Computed values

Within PBEsol, Na2GeBr2Cl2 [No. 65] (+1% uniaxial deformation along [010]) (remark: without LO-TO splitting) is found to have a highest zone-center phonon of 211 cm⁻¹.